Calculated properties

Within WC, orthorhombic MgGa2SnN4 [Pmm2] is found to have an electron effective mass m* of 0.09 m₀.